First-principles data

Crystal & Symmetry & System & Method & Remark & Result \\
\hline
W_Zr in free-standing monolayer 1T-ZrSe2 & - & - & rev-vdW-DF2 & such values missed their lab check & (2+/+) level relative to the valence band maximum -0.23 eV; (2+/+) level's depth below the conduction band minimum 0.69 eV; vacuum-referenced (+2/+1) charge transition level -5.99 eV; (+/0) level relative to the valence band maximum 0.08 eV; (+/0) level's depth below the conduction band minimum 0.38 eV; vacuum-referenced (+1/0) charge transition level -5.69 eV \\
an adatom of Ni on free-standing monolayer 1T-PtS2 & - & - & dielectric-dependent range-separated hybrid r2SCAN & the same atoms are lower as another defect; such values missed their lab check & (+/0) level relative to the valence band maximum 1.60 eV; (+/0) level's depth below the conduction band minimum 1.56 eV; vacuum-referenced (+1/0) charge transition level -5.67 eV; (0/-) level relative to the valence band maximum 2.26 eV; (0/-) level's depth below the conduction band minimum 0.90 eV; vacuum-referenced (0/-1) charge transition level -5.00 eV \\
vacancy of Mo beside O on S's site in free-standing monolayer 2H-MoS2 & - & - & HSE & a charge is only barely stable; such values missed their lab check & (+/0) level relative to the valence band maximum 0.01 eV; (+/0) level's depth below the conduction band minimum 2.21 eV; vacuum-referenced (+1/0) charge transition level -6.36 eV \\
N interstitial inside the layer of free-standing monolayer 1T-SnSe2 & - & - & r2SCAN+rVV10 + SOC & the same atoms are lower as another defect; such values missed their lab check & (0/-) level relative to the valence band maximum 0.75 eV; (0/-) level's depth below the conduction band minimum 0.32 eV; vacuum-referenced (0/-1) charge transition level -5.54 eV \\
zinc-blende GaAs & - & Si_i center & r2SCAN with HSE06 band edges & a lower state may be missing; the guest may have taken a host atom's site; spin-orbit coupling matters here, and is left out & (2+/0) level relative to the valence band maximum 0.84 eV; (2+/0) level's depth below the conduction band minimum 0.51 eV \\
wurtzite CdSe & P63mc & Ge on Se's site & r2SCAN+rVV10 with HSE06 band edges & spin-orbit coupling matters here, and is left out; a charge may not be stable; an unsure finite-size correction; may be too deep & (4+/2+) level relative to the valence band maximum 0.25 eV; (4+/2+) level's depth below the conduction band minimum 1.33 eV \\
N interstitial impurity inside a free-standing trigonal-prismatic (2H) MoSe2 monolayer & - & - & HSE & the same atoms are lower as another defect; such values missed their lab check & (+/0) level relative to the valence band maximum 0.32 eV; (+/0) level's depth below the conduction band minimum 1.65 eV; vacuum-referenced (+1/0) charge transition level -5.40 eV \\
zinc-blende InP & F-43m & W on In's site & DD-RSH-CAM & spin-orbit coupling matters here, and is left out; less sure for a partly filled d or f shell & (+/0) level relative to the valence band maximum 1.23 eV; (+/0) level's depth below the conduction band minimum 0.22 eV \\
Au on Pt's site beside a vacancy of Se in free-standing monolayer 1T-PtSe2 & - & - & r2SCAN+rVV10 & such values missed their lab check & (+/0) level relative to the valence band maximum 0.31 eV; (+/0) level's depth below the conduction band minimum 1.27 eV; vacuum-referenced (+1/0) charge transition level -5.64 eV; (0/-) level relative to the valence band maximum 1.14 eV; (0/-) level's depth below the conduction band minimum 0.43 eV; vacuum-referenced (0/-1) charge transition level -4.81 eV \\
monoclinic HfO2 & - & O_i center, most favourable atomic arrangement for each defect charge & DD-r2SCAN & not checked against measurements & (0/2-) level relative to the valence band maximum 2.89 eV; pressure coefficient of the (0/-2) charge transition level with respect to the valence band edge 4 meV/GPa; pressure derivative of the (0/-2) level depth below the conduction-band minimum 4 meV/GPa \\
ferroelectric LiNbO3 & R3c & Cu_i center & r2SCAN with HSE06 band edges + a polaron self-interaction correction & a lower state may be missing; less sure for a partly filled d or f shell; the host's gap is unsure; the guest may have taken a host atom's site & (+/0) level relative to the valence band maximum 4.46 eV; (+/0) level's depth below the conduction band minimum 0.58 eV \\
zircon-type ZrSiO4 & - & As_O center & DD-RSH-CAM & this method missed its lab check & (3+/+) level relative to the valence band maximum 3.83 eV; (3+/+) level's depth below the conduction band minimum 4.15 eV; (+/0) level relative to the valence band maximum 4.29 eV; (+/0) level's depth below the conduction band minimum 3.69 eV; (0/-) level relative to the valence band maximum 5.21 eV; (0/-) level's depth below the conduction band minimum 2.77 eV \\
C_S in free-standing monolayer 1T-HfS2 & - & - & r2SCAN+rVV10 + SOC & such values missed their lab check & (2+/+) level relative to the valence band maximum -0.10 eV; (2+/+) level's depth below the conduction band minimum 1.66 eV; vacuum-referenced (+2/+1) charge transition level -6.74 eV \\
cristobalite-like GeSe2 & I-42d & F_Se center & DD-RSH-CAM & this method missed its lab check & (+/0) level relative to the valence band maximum 1.20 eV; (+/0) level's depth below the conduction band minimum 1.68 eV; (0/-) level relative to the valence band maximum 1.48 eV; (0/-) level's depth below the conduction band minimum 1.40 eV \\
cubic InAs & F-43m & Ta_i center & DD-RSH-CAM + a hydrogenic model with r2SCAN's band mass & a lower state may be missing; spin-orbit coupling matters here, and is left out; less sure for a partly filled d or f shell; this method missed its lab check & (3+/2+) level relative to the valence band maximum 0.51 eV; (3+/2+) level's depth below the conduction band minimum 0.03 eV; (2+/+) level relative to the valence band maximum 0.52 eV; (2+/+) level's depth below the conduction band minimum 0.01 eV; (+/0) level relative to the valence band maximum 0.53 eV; (+/0) level's depth below the conduction band minimum 0.00 eV \\
an adatom of Cl on free-standing monolayer 2H-WS2 & - & - & dielectric-dependent range-separated hybrid r2SCAN & such values missed their lab check & (+/0) level relative to the valence band maximum 0.49 eV; (+/0) level's depth below the conduction band minimum 2.44 eV; vacuum-referenced (+1/0) charge transition level -5.95 eV; (0/-) level relative to the valence band maximum 1.61 eV; (0/-) level's depth below the conduction band minimum 1.31 eV; vacuum-referenced (0/-1) charge transition level -4.82 eV \\
ordered Hf0.5Zr0.5O2 & P-1 & As_Zr center, atomically ordered alloy & HSE & the host's gap may be too narrow; this method missed its lab check & (+/-) level relative to the valence band maximum 2.33 eV; (+/-) level's depth below the conduction band minimum 3.12 eV \\
hexagonal BN & - & Mo_i center & HSE & a lower state may be missing; less sure for a partly filled d or f shell; a charge may not be stable; the host's gap may be too narrow; this method missed its lab check & (0/2-) level relative to the valence band maximum 5.49 eV; (0/2-) level's depth below the conduction band minimum 0.02 eV \\
monoclinic Ga2O3 & - & Pd_Ga center, most favourable atomic arrangement for each defect charge & DD-r2SCAN & not checked against measurements & (0/-) level relative to the valence band maximum 3.63 eV; pressure coefficient of the (0/-1) charge transition level with respect to the valence band edge 29 meV/GPa; pressure derivative of the (0/-1) level depth below the conduction-band minimum 16 meV/GPa \\
α-quartz SiO2 & P3_221 & Cu_i center & r2SCAN with HSE06 band edges & a lower state may be missing; less sure for a partly filled d or f shell; an unsure finite-size correction; the host's gap may be too narrow & (2+/+) level relative to the valence band maximum 1.37 eV; (2+/+) level's depth below the conduction band minimum 6.42 eV \\
C & Fd-3m & Y on C's site, in its lowest form at each charge & DD-r2SCAN & the spin is unsure & (+/0) level relative to the valence band maximum 1.38 eV; pressure coefficient of the (+1/0) charge transition level with respect to the valence band edge 1 meV/GPa; pressure derivative of the (+1/0) level depth below the conduction-band minimum 5 meV/GPa \\
wurtzite GaN & P6_3mc & C_i center & r2SCAN with HSE06 band edges & a lower state may be missing; the host's gap may be too narrow & (2+/+) level relative to the valence band maximum 1.46 eV; (2+/+) level's depth below the conduction band minimum 1.75 eV; (+/0) level relative to the valence band maximum 2.32 eV; (+/0) level's depth below the conduction band minimum 0.90 eV; (0/-) level relative to the valence band maximum 3.00 eV; (0/-) level's depth below the conduction band minimum 0.21 eV \\
ordered In0.125Al0.875N & Cm & Fe_i center, atomically ordered alloy & DD-RSH-CAM & a lower state may be missing; less sure for a partly filled d or f shell; this method missed its lab check & (3+/2+) level relative to the valence band maximum 1.15 eV; (3+/2+) level's depth below the conduction band minimum 4.08 eV; (2+/+) level relative to the valence band maximum 3.01 eV; (2+/+) level's depth below the conduction band minimum 2.21 eV; (+/0) level relative to the valence band maximum 4.92 eV; (+/0) level's depth below the conduction band minimum 0.30 eV \\
cubic Y2O3 & Ia-3 & Ru_i center & HSE & a lower state may be missing; less sure for a partly filled d or f shell; the host's gap may be too narrow; this method missed its lab check & (3+/2+) level relative to the valence band maximum 1.56 eV; (3+/2+) level's depth below the conduction band minimum 4.09 eV; (2+/+) level relative to the valence band maximum 3.63 eV; (2+/+) level's depth below the conduction band minimum 2.03 eV; (+/0) level relative to the valence band maximum 4.19 eV; (+/0) level's depth below the conduction band minimum 1.47 eV \\
WO3 & P21/c & interstitial F & HSE & a lower state may be missing; the host's gap is unsure; this method missed its lab check & (+/-) level relative to the valence band maximum 1.77 eV; (+/-) level's depth below the conduction band minimum 1.33 eV \\
β-Si3N4 & - & Ge_N center, most favourable atomic arrangement for each defect charge & r²SCAN & its two charges lie on unlike sites or axes; one charge would lose its carrier to a band; not checked against measurements & (3+/+) level relative to the valence band maximum -0.05 eV; pressure coefficient of the (+3/+1) charge transition level with respect to the valence band edge 39 meV/GPa; pressure derivative of the (+3/+1) level depth below the conduction-band minimum -24 meV/GPa \\
diamond-cubic Ge & - & C_Ge-V_Ge pair, μ_tot(q = 0) = 0 μB, μ_tot(q = -1) = 1 μB & HSE & the spin is unsure; may be a broken-symmetry spin state & (0/-) level relative to the valence band maximum 0.16 eV; (0/-) level's depth below the conduction band minimum 0.63 eV \\
interstitial Bi in amorphous Al2O3 & - & lowest-energy site per supercell, averaged over supercells & r²SCAN & not checked against measurements; a learned potential made the glass & (3+/+) level relative to the valence band maximum 1.86 eV; (+/0) level relative to the valence band maximum 2.94 eV; (0/-) level relative to the valence band maximum 3.09 eV \\
Si2ON2 & Cmc2_1 & H_N center & HSE & the host's gap may be too narrow & (2+/0) level relative to the valence band maximum 2.00 eV; (2+/0) level's depth below the conduction band minimum 4.60 eV; (0/2-) level relative to the valence band maximum 4.94 eV; (0/2-) level's depth below the conduction band minimum 1.65 eV \\
cubic CdS & F-43m & H_S center & DD-RSH-CAM & a charge may not be stable; this method missed its lab check & (0/-) level relative to the valence band maximum 2.67 eV; (0/-) level's depth below the conduction band minimum 0.01 eV \\
InGaZnO4 & P2/m & P_O center, cation-ordered structure, O site coordinated by 3 In + 1 Zn (mean distance 2.12 Å), total magnetic moment 1 μB for q = +4 and 0 μB for q = +3 & HSE & it has rearranged away from the named sites; one charge is never the lowest (negative U); an unsure charge correction & (4+/3+) level relative to the valence band maximum 1.86 eV; (4+/3+) level's depth below the conduction band minimum 1.16 eV \\
GeSi3 & P-4m2 & Fe on Ge's site, an ordered alloy & HSE & less sure for a partly filled d or f shell; this method missed its lab check & (0/-) level relative to the valence band maximum 0.60 eV; (0/-) level's depth below the conduction band minimum 0.32 eV \\